r²SCAN+rVV10 gives the reaction CH3* + H* → CH4(g) (recombinative desorption) at the two atoms of one dimer (Si-CH3 and Ge-H) on 2×1-reconstructed Si(001) with all other surface sites terminated by Cl (simulation box cross-sectional area: 2.36 nm2) (remark: this method missed its lab check on barriers; a higher saddle may lie on the way; other bonds change too; the surface rearranged as it relaxed) an E_a of 2.42 eV and a backward activation energy from the adsorbed product complex of 0.94 eV.
ωB97M-V//r²SCAN+rVV10 predicts that the reaction Br* + H* → HBr(g) (recombinative desorption) at two neighbouring atoms of a step's edge (C-Br and C-H) on otherwise H-terminated 4H-SiC(0001) with bilayer steps (slab model with a 2.62 nm² lateral cell) (remark: r2SCAN+rVV10 missed its lab check on barriers; a spin crossing wasn't calculated; no saddle was found) has an E_a of 3.56 eV.
rev-vdW-DF2//r²SCAN+rVV10 predicts that the reaction SiH4(g) → SiH3* + H* (dissociative adsorption) at the two atoms of one dimer (bare Si and bare Si) on bare Si(001)-2×1 surface with one As atom occupying the closest equivalent top-layer position that has no bond to the site (slab model with a 2.36 nm² lateral cell) (remark: r2SCAN+rVV10 missed its lab check on barriers) has an activation energy from the adsorbed state of 0.38 eV, a transition-state energy relative to the separated reactants of -0.02 eV, an energy barrier of the reverse step of 2.07 eV and an effective energy barrier (largest climb from any state to any later state on the path) of 0.38 eV.
HSE06-D3(BJ)//r²SCAN+rVV10 gives the reaction Cl* + BuSH → SBu* + HCl (BuSH = butanethiol) on Cl-covered m-HfO2(-111) (terminal: 2.3 nm⁻², bridging: 6.9 nm⁻²) (1.31 nm² of surface per supercell) (remark: r2SCAN+rVV10 missed its lab check on barriers; includes the strain of a crowded layer) an activation barrier from the adsorbed state of 1.69 eV and a transition-state energy relative to the separated reactants of 1.04 eV.